DFT results

At the PBEsol level, orthorhombic WRuO4 (Cmmm) shows a lattice constant a of 6.763 Å, a b-axis length of 6.843 Å, a c lattice constant of 2.786 Å, a volumetric mass density of 8.988 g/cm³, a mean NN distance of 1.959 Å and a minimum nearest-neighbour distance of 1.927 Å. According to PBEsol, a (100)-oriented surface of monoclinic ordered W0.5Mo0.5Si2 (C2/m) (film 15.6 angstroms in thickness) has a mean NN distance of 2.560 Å, a film thickness t from the outermost nuclear positions of 14.16 Å and a minimum nearest-neighbour distance of 2.512 Å.